Calculated properties

| crystal | system | theory | remark | initial-state O 1s binding-energy shift (relative to its element's mean in the defect-free film) [eV] | initial-state O 1s binding-energy shift (relative to the same atom without the defect) [eV] |
|---|---|---|---|---|---|
| amorphous oxide with a metal composition of In:Ga:Zn = 4:2:3 | O atom (bonded to 1 In, 1 Ga and 2 Zn; 2.71 Å from the defect) at an O vacancy holding two H (charge 0; as two H on metals; the missing O was bonded to 2 In and 2 Ga; nearest metals Ga at 1.7 Å, Ga at 2.2 Å, In at 2.4 Å, In at 2.4 Å and Zn at 3.6 Å) | DFT-r2SCAN | not checked against measurements; a learned potential made the glass; with the core hole its sign may differ | -0.04 | 0.09 |
| amorphous In-Ga-Zn oxide (In:Ga:Zn = 2:3:1) | O atom (bonded to 3 Ga; 2.83 Å from the defect) at an O vacancy holding one H (charge -1; as H on metal; the missing O was bonded to 1 In, 2 Ga and 1 Zn; nearest metals Zn at 1.5 Å, Ga at 1.8 Å, Ga at 2.1 Å, Zn at 2.6 Å and In at 3.6 Å) | DFT-r2SCAN | not checked against measurements; a learned potential made the glass; metals trap two of the electrons, and in HSE06 such forms are almost never as stable as charge +1; without the cell's charged background, about 0.2 eV higher per unit of positive charge; with the core hole its sign may differ | 0.49 | 0.28 |
| reduced-density amorphous InGaZnO₄ (ρ = 5.53 g cm⁻³) | O atom (bonded to 2 In, 1 Ga and 1 Zn; to 1 In, 1 Ga and 1 Zn without the defect; 3.36 Å from the defect) at an O vacancy (charge 0; the missing O was bonded to 2 In and 1 Ga; nearest metals In at 1.5 Å, In at 2.0 Å, Ga at 2.9 Å, Ga at 3.2 Å and In at 3.2 Å) | DFT-r2SCAN | not checked against measurements; a learned potential made the glass; with the core hole its sign may differ | -0.09 | -0.16 |
| amorphous oxide with a metal composition of In:Ga:Zn = 2:2:1 | O atom (bonded to 1 In, 1 Ga and 1 Zn; 3.23 Å from the defect) at interstitial H (charge +1; as a hydroxyl; nearest metals Ga at 2.3 Å, Ga at 2.5 Å, Ga at 2.6 Å, In at 2.7 Å and In at 3.5 Å) | DFT-r2SCAN | not checked against measurements; a learned potential made the glass; includes a lasting rearrangement of the glass; without the cell's charged background, about 0.2 eV higher per unit of positive charge; with the core hole its sign may differ | -0.41 | 0.02 |
| amorphous oxide with a metal composition of In:Ga:Zn = 4:1:1 | O atom (bonded to 4 In; 3.62 Å from the defect) at interstitial H (charge -1; as a hydroxyl; nearest metals Ga at 2.4 Å, In at 2.6 Å, In at 2.7 Å, In at 2.8 Å and In at 3.2 Å) | DFT-r2SCAN | not checked against measurements; a learned potential made the glass; metals trap two of the electrons, and in HSE06 such forms are almost never as stable as charge +1; includes a lasting rearrangement of the glass; without the cell's charged background, about 0.2 eV higher per unit of positive charge; with the core hole its sign may differ | 0.34 | 0.21 |
| amorphous In-Ga-Zn oxide (In:Ga:Zn = 3:1:1) | O atom (bonded to 3 In and 1 Ga; 3.02 Å from the defect) at an O vacancy holding one H (charge -1; as H on metal; the missing O was bonded to 3 In; nearest metals In at 1.8 Å, In at 1.9 Å, In at 2.1 Å, Ga at 3.5 Å and In at 3.7 Å) | DFT-r2SCAN | not checked against measurements; a learned potential made the glass; it may ionize in a larger cell; metals trap two of the electrons, and in HSE06 such forms are almost never as stable as charge +1; without the cell's charged background, about 0.2 eV higher per unit of positive charge; with the core hole its sign may differ | 0.34 | -0.07 |
| amorphous oxide with a metal composition of In:Ga:Zn = 5:1:3 | O atom (bonded to 2 In and 1 Ga; 2.62 Å from the defect) at an O vacancy (charge +2; the missing O was bonded to 3 In and 1 Ga; nearest metals In at 2.3 Å, In at 2.3 Å, Ga at 2.5 Å, In at 2.6 Å and In at 3.4 Å) | DFT-r2SCAN | not checked against measurements; a learned potential made the glass; without the cell's charged background, about 0.2 eV higher per unit of positive charge; with the core hole its sign may differ | -0.30 | -0.01 |
| amorphous In-Zn oxide (In:Zn = 2:1) | O atom (bonded to 2 In and 2 Zn; 3.51 Å from the defect) at interstitial H (charge +1; as a hydroxyl; nearest metals Zn at 2.4 Å, In at 2.7 Å, In at 2.7 Å, Zn at 2.8 Å and In at 2.9 Å) | DFT-r2SCAN | not checked against measurements; a learned potential made the glass; includes a lasting rearrangement of the glass; without the cell's charged background, about 0.2 eV higher per unit of positive charge; with the core hole its sign may differ | -0.22 | -0.03 |
| amorphous oxide with a metal composition of In:Ga:Zn = 2:1:2 | O atom (bonded to 1 In, 1 Ga and 1 Zn; 3.04 Å from the defect) at an O vacancy holding one H (charge +1; as H on metal; the missing O was bonded to 2 In, 1 Ga and 1 Zn; nearest metals Zn at 1.9 Å, In at 2.2 Å, Ga at 2.4 Å, In at 2.6 Å and Zn at 3.1 Å) | DFT-r2SCAN | not checked against measurements; a learned potential made the glass; without the cell's charged background, about 0.2 eV higher per unit of positive charge; with the core hole its sign may differ | -0.17 | 0.17 |
| glassy Ga₂O₃ | O atom (neighbours Ga at 1.84 Å (which has 4 O), Ga at 1.90 Å (5 O), Ga at 1.91 Å (5 O); 3.94 Å from the defect) at an O vacancy holding two H (charge 0; as two H on metals; the missing O was bonded to 3 Ga; nearest metals Ga at 1.7 Å, Ga at 1.9 Å, Ga at 2.1 Å, Ga at 2.9 Å and Ga at 3.2 Å) | DFT-r2SCAN | not checked against measurements; a learned potential made the glass; with the core hole its sign may differ | 0.28 | -0.33 |
| amorphous GaZnO_x (Ga/Zn = 1/2) | O atom (bonded to 1 Ga and 3 Zn; 3.27 Å from the defect) at an O vacancy holding one H (charge +1; as H on metal; the missing O was bonded to 4 Zn; nearest metals Zn at 1.8 Å, Zn at 2.0 Å, Zn at 2.5 Å, Zn at 3.0 Å and Ga at 3.0 Å) | DFT-r2SCAN | not checked against measurements; a learned potential made the glass; without the cell's charged background, about 0.2 eV higher per unit of positive charge; with the core hole its sign may differ | -0.28 | -0.01 |
| amorphous oxide with a metal composition of In:Ga:Zn = 1:1:2 | O atom (bonded to 3 In and 1 Zn; 2.59 Å from the defect) at interstitial H (charge -1; as H on metal; nearest metals Zn at 1.7 Å, Zn at 1.9 Å, In at 2.2 Å, Zn at 2.7 Å and Ga at 3.5 Å) | DFT-r2SCAN | not checked against measurements; a learned potential made the glass; usually not the lowest form at this charge; without the cell's charged background, about 0.2 eV higher per unit of positive charge; with the core hole its sign may differ | 0.48 | -0.20 |
| amorphous In-Ga oxide (In:Ga = 1:1) | O atom (bonded to 1 In and 2 Ga; 3.40 Å from the defect) at an O vacancy (charge +2; the missing O was bonded to 2 In and 1 Ga; nearest metals In at 2.2 Å, In at 2.4 Å, Ga at 2.8 Å, Ga at 3.1 Å and Ga at 3.4 Å) | DFT-r2SCAN | not checked against measurements; a learned potential made the glass; includes a lasting rearrangement of the glass; without the cell's charged background, about 0.2 eV higher per unit of positive charge; with the core hole its sign may differ | 0.52 | 0.03 |
| amorphous In-Zn oxide (In:Zn = 1:3) | O atom (bonded to 1 In and 3 Zn; 2.84 Å from the defect) at an O vacancy holding two H (charge 0; as two H on metals; the missing O was bonded to 1 In and 3 Zn; nearest metals Zn at 1.9 Å, Zn at 2.1 Å, Zn at 2.2 Å, In at 2.3 Å and Zn at 3.0 Å) | DFT-r2SCAN | not checked against measurements; a learned potential made the glass; with the core hole its sign may differ | -0.30 | -0.13 |
| amorphous In-Ga-Zn oxide (In:Ga:Zn = 5:1:6) | O atom (neighbours Zn at 1.96 Å (which has 3 O), Zn at 1.97 Å (4 O), In at 2.11 Å (5 O), In at 2.16 Å (5 O); 2.71 Å from the defect) at an O vacancy (charge 0; the missing O was bonded to 2 In and 2 Zn; nearest metals Zn at 1.7 Å, In at 1.8 Å, In at 2.0 Å, Zn at 2.4 Å and Zn at 3.1 Å) | DFT-r2SCAN | not checked against measurements; a learned potential made the glass; with the core hole its sign may differ | 0.89 | 0.20 |
| amorphous GaZnO_x (Ga/Zn = 1/1) | O atom (bonded to 1 Ga and 3 Zn; 2.95 Å from the defect) at interstitial H (charge -1; as H on metal; nearest metals Zn at 1.6 Å, Zn at 1.9 Å, Ga at 2.2 Å, Ga at 3.0 Å and Ga at 3.1 Å) | DFT-r2SCAN | not checked against measurements; a learned potential made the glass; usually not the lowest form at this charge; without the cell's charged background, about 0.2 eV higher per unit of positive charge; with the core hole its sign may differ | 0.20 | 0.01 |
| amorphous In-Ga-Zn oxide (In:Ga:Zn = 1:3:2) | O atom (bonded to 2 In, 1 Ga and 1 Zn; 2.58 Å from the defect) at an O vacancy (charge 0; the missing O was bonded to 3 In and 1 Ga; nearest metals Ga at 1.7 Å, In at 2.2 Å, In at 2.5 Å, In at 2.6 Å and Zn at 3.1 Å) | DFT-r2SCAN | not checked against measurements; a learned potential made the glass; with the core hole its sign may differ | 0.47 | 0.25 |
| amorphous In-Ga-Zn oxide (In:Ga:Zn = 1:3:6) | O atom (bonded to 1 In, 2 Ga and 1 Zn; to 1 In and 2 Ga without the defect; 3.69 Å from the defect) at an O vacancy (charge +2; the missing O was bonded to 2 In, 1 Ga and 1 Zn; nearest metals In at 2.0 Å, Zn at 2.2 Å, Ga at 2.3 Å, In at 2.7 Å and Zn at 3.3 Å) | DFT-r2SCAN | not checked against measurements; a learned potential made the glass; includes a lasting rearrangement of the glass; without the cell's charged background, about 0.2 eV higher per unit of positive charge; with the core hole its sign may differ | 0.40 | 0.42 |
| amorphous oxide with a metal composition of In:Ga:Zn = 1:4:1 | O atom (bonded to 2 Ga and 1 Zn; 2.76 Å from the defect) at an O vacancy holding one H (charge -1; as H on metal; the missing O was bonded to 1 In and 2 Ga; nearest metals Ga at 1.4 Å, In at 1.9 Å, Ga at 2.1 Å, In at 3.4 Å and Ga at 3.5 Å) | DFT-r2SCAN | not checked against measurements; a learned potential made the glass; metals trap two of the electrons, and in HSE06 such forms are almost never as stable as charge +1; without the cell's charged background, about 0.2 eV higher per unit of positive charge; with the core hole its sign may differ | -0.05 | -0.25 |
| amorphous InZnO_x (In/Zn = 1/1) | O atom (bonded to 1 In and 3 Zn; to 2 In and 2 Zn without the defect; 3.06 Å from the defect) at an O vacancy (charge +2; the missing O was bonded to 1 In and 3 Zn; nearest metals Zn at 2.3 Å, Zn at 2.3 Å, Zn at 2.5 Å, In at 2.5 Å and Zn at 3.0 Å) | DFT-r2SCAN | not checked against measurements; a learned potential made the glass; without the cell's charged background, about 0.2 eV higher per unit of positive charge; with the core hole its sign may differ | 0.44 | 0.47 |